monoclinic intermetallic ScAgGa (No. 12); r2SCAN meta-GGA; CIELAB lightness L* 74; CIELAB red-green coordinate a* 1; CIELAB b* (+ yellow, − blue) 5; C*$_{ab}$ 5
Ti2Ru (I4/mmm); r2SCAN meta-GGA; CIELAB lightness L* 81; CIELAB red-green coordinate a* 1; CIELAB b* (+ yellow, − blue) -1; C*$_{ab}$ 1
monoclinic intermetallic Sc$_{3}$Rh$_{2}$Ga$_{4}$ (No. 12); r2SCAN meta-GGA; CIELAB lightness L* 76; CIELAB red-green coordinate a* 2; CIELAB b* (+ yellow, − blue) 4; C*$_{ab}$ 4
cubic intermetallic ScIn$_{7}$ (No. 225); r2SCAN meta-GGA; CIELAB lightness L* 91; CIELAB red-green coordinate a* 1; CIELAB b* (+ yellow, − blue) 0.00; C*$_{ab}$ 1